Task: estimate the HSE06 hybrid DFT result for the W_Hf defect in HfO2 (space group Pca2_1) (charge -2, spin 1, about C1 symmetry, nucleus: W with 6 O at 2.09 to 2.32 Å and 1 Hf at 2.88 Å, part of the defect and with the most spin) (remark: transition-metal guests' couplings missed their lab check; this charge is never the stable one; much of the isotropic part may be the PAW potential's error; the PAW potential made test molecules' isotropic parts too large; the electron may be partly the host's own; the orbital term is left out, and may be large; the isotropic part lacks core polarization; in a test radical the isotropic part was over 25% off the all-electron value).
Answer: ¹⁸³W hyperfine tensor principal value of smallest magnitude -134 MHz, intermediate-magnitude principal value of A(¹⁸³W) -150 MHz and A(¹⁸³W) principal value (largest in magnitude) -161 MHz

Q: What does r²SCAN ΔSCF on r²SCAN+rVV10 geometries give for a Cl atom (bonded to Si of the surface) of reacted ClF3 (split into Cl (on Si) and 3 × F (on Si)) on Si(100)-(2×1), with one F on each dimer atom (coverage 0.85 per nm²) (remark: not checked against measurements; other products may be lower)?
A: The ΔBE(Cl 2p3/2) vs. gas-phase ClF3 (reference Cl bonded to 3 F) is -7.05 eV, the Cl 2p3/2 BE shift, initial-state part (reference: Cl bonded to 3 F in gas-phase ClF3) is -4.91 eV and the Cl 2p3/2 core-level shift minus its initial-state part, relative to Cl bonded to 3 F in gas-phase ClF3 is -2.14 eV.

Task: estimate the HSE06-D3(BJ)//r²SCAN+rVV10 result for the reaction O-H* + TiCp(NMe2)3 → O-Ti(C5H5)(NMe2)2* + HNMe2 (first ligand exchange) on (101) surface of α-cristobalite SiO2 with 4.9 Q³ silanols per nm² (A_cell = 1.63 nm²) (remark: r2SCAN+rVV10 missed its lab check on barriers; a barrierless path may exist; a higher saddle may lie on the way; the saddle covers only a later part of the step).
Answer: barrier height relative to the starting point of the path 0.27 eV and energy of the transition state with respect to the infinitely separated reactants -1.05 eV

Q: What does r²SCAN+rVV10 give for Nb/Ag(111) (single adatom) (adsorption only, no surface reaction) (remark: this method missed its lab check)?
A: The E_bind vs. free atom (> 0 if bound) is 2.56 eV.

Q: What does r²SCAN+rVV10 give for the band of the O-H stretch of weakly hydrogen-bonded OH bonded to two Al (the higher in wavenumber of 2 such; 2 modes per cell) at the reacting site after the step Ru(chd)(CO)3 → Ru(chd)(CO)2* + CO (chd = 1,3-cyclohexadiene) on hydroxylated α-Al2O3(0001) slab bearing 15.3 bridging OH per square nanometer of surface (1.4 nm² per periodic cell) (remark: not checked against measurements; the product may have lower forms)?
A: The surface-normal component of the infrared intensity per cell is 59 km/mol.

Q: What does HSE06 + one-dimensional multiphonon theory give for the Ni_Zr defect in monoclinic ZrO2 (net spin moment: 1 μB for charge +1, 2 μB for charge 0) (remark: the same atoms are lower as another defect; the host also self-traps holes; such values missed their lab check badly, and real capture can be far faster)?
A: The hole capture cross section by direct multiphonon emission at 300 K for the defect in charge state 0 is 2.5e-16 cm², the hole capture cross section by direct multiphonon emission at 150 K for the defect in charge state 0 is 3.1e-16 cm², the hole capture cross section by direct multiphonon emission at 450 K for the defect in charge state 0 is 2.2e-16 cm², the hole trapping coefficient at 300 K via direct multiphonon emission, trap charge state 0 prior to capture is 1.6e-09 cm³/s and the Ea(σp) near 300 K, q = 0 before capture is -0.01 eV.

Task: estimate the LAK on r²SCAN geometries result for an O atom (neighbours Ga at 1.85 Å (which has 4 O), Zn at 1.86 Å (4 O), In at 2.06 Å (5 O); 2.32 Å from the defect) at an O vacancy (charge +2; the missing O was bonded to 1 In, 2 Ga and 1 Zn; nearest metals In at 2.3 Å, Zn at 2.4 Å, Ga at 2.6 Å, Ga at 2.7 Å and Ga at 3.1 Å) in amorphous In-Ga-Zn oxide (In:Ga:Zn = 3:2:1) (remark: such values missed their lab check; a learned potential made the glass).
Answer: ¹⁷O quadrupole coupling C_Q (eQV_zz/h) 4.63 MHz and asymmetry parameter η of the electric field gradient tensor 0.32

Task: estimate the PBEsol on r²SCAN+rVV10 geometries result for an orthorhombic (Pca2_1) Hf0.5Zr0.5O2(001) ferroelectric capacitor with O-terminated RuO2(100) electrodes at zero bias (8 cation planes thick, ordered alloy, rutile RuO2 strained to fit the film, abrupt single-domain model, polarization counted from cubic fluorite, with 1/2 O added and 1/2 H added for each outermost cation at its top interface) (remark: not checked against measurements; sensitive to spin).
Answer: change in mean electron barrier of both interfaces on polarization reversal (Pup − P_down) 0.70 eV

Q: What does TASK give for interstitial H near the interface of GeO2 on Ge(110) (0.9 Å into the amorphous GeO2 from interface 2, bonded to 1 O at charge +1, bonded to 1 O at charge -1) (remark: one site in one model; a metastable level in HSE06; the H stays a proton, with its electrons on the stack's own atoms; the same calculation in HSE06 missed its lab check)?
A: The +1/0 trap level above the germanium valence band edge is 0.61 eV.

Q: What does HSE06 on r²SCAN geometries give for cubic BN (F-43m) with a 1.56% C fraction on the B sublattice (1.3×10²¹ cm⁻³) (periodically repeated neutral impurity with 3m point symmetry, at the pure host's r2SCAN lattice constants, SOC not included) (remark: not checked against measurements; other states lie between the host-like edges)?
A: The theoretical bandgap shift upon doping, measured between the host-like band edges is -0.050 eV and the theoretical E_LUMO − E_HOMO of the doped cell over the sampled k-points is 1.778 eV.

Task: estimate the r²SCAN+rVV10 result for CoCp(CO)2 adsorbed on chlorinated rutile TiO2(110), with 2.6 terminal Cl and 2.6 bridging Cl per nm² (adsorbed without dissociation, 0.87/nm²).
Answer: shortest O-Ti bond length between adsorbate and surface 2.20 Å, largest change in Co-C bond length on adsorption 0.037 Å, largest Δd(C-C) on adsorption 0.025 Å and largest change in C-O bond length on adsorption 0.021 Å

Q: What does PBE0-D3(BJ)/SMD//B3LYP-D4 give for aqueous HO2⁻ attack breaking the Si-O bond of Si(CH3)2(OH)-OSiH3, a low-k organosilicate cluster model, with no O-O cleavage in HO2⁻ (1 M etchant, 3 more waters treated explicitly, associative channel) (remark: this method missed its lab check; the change with temperature is unreliable)?
A: The common logarithm of the transition-state theory (TST) rate per bond per second in 1 molar etchant at 80 °C is 2.4.

Task: estimate the DD-PBE0 on HSE06 geometries result for the Ru_Al defect in AlN (charge 0, spin 1/2, about C1 symmetry, nucleus: Al with 4 N at 1.88 to 1.91 Å, 3.21 Å from the atom with the most spin) (remark: the isotropic part lacks core polarization).
Answer: ²⁷Al isotropic hyperfine coupling constant 10.3 MHz and ²⁷Al anisotropic hyperfine constant b (A∥ = a + 2b) 0.76 MHz

Q: What does rev-vdW-DF2 give for the band of the antisymmetric deformation of CH3 bonded to N (the higher in wavenumber of 2 such; 2 modes per cell) at the reacting site before the step NMe2* → NMe* + CH3* (earlier: NMe2 is adsorbed alone) on bare Mo(110) (1.1 nm² cell) (remark: not checked against measurements)?
A: The surface-normal component of the infrared intensity per cell is 7.0 km/mol.

Q: What does r2SCAN meta-GGA give for an O atom (bonded to 3 In and 1 Zn; 3.53 Å from the defect) at interstitial H (charge -1; as a hydroxyl; nearest metals Ga at 2.3 Å, In at 2.6 Å, In at 2.8 Å, In at 2.8 Å and Ga at 3.0 Å) in amorphous indium gallium zinc oxide with an atomic ratio of In:Ga:Zn = 3:1:2 (remark: not checked against measurements; a learned potential made the glass; it may ionize in a larger cell; metals trap two of the electrons, and in HSE06 such forms are almost never as stable as charge +1; without the cell's charged background, about 0.2 eV higher per unit of positive charge; with the core hole its sign may differ)?
A: The initial-state O 1s core-level shift (CLS) from the mean O binding energy in the defect-free film is -0.21 eV and the O 1s binding energy shift in the initial-state approximation, relative to the same atom without the defect is -0.07 eV.

Q: What does r2SCAN meta-GGA give for the (F_i–S_N) defect complex in GaN (charge 0, Cs symmetry, local vibrational mode: the 7th highest of 7, mostly of atoms other than the defect's F, in a phonon gap) (remark: its lab check passed, but had no case like this)?
A: The Δω_harm (³²S → ³⁴S, one S at 2.35 Å from the defect F atom) is -7.6 1/cm.